Q: What does r²SCAN give for Y4Nb2Sn3C3 (space group C2/c)?
A: The mean Y Bader volume is 15.2 Å3, the mean Nb Bader volume is 15.6 Å3, the mean Sn Bader volume is 31.4 Å3 and the mean C Bader volume is 16.4 Å3.